Calculated properties

## rutile germania, H–As complex (H(i)–As(Ge)), charge state 0, C1 symmetry
r²SCAN results
length of the defect's H-O bond: 0.981 Å
H···O distance from the defect H atom to the nearest acceptor it points toward: 1.906 Å
total spin moment m_spin: 0 Bohr magnetons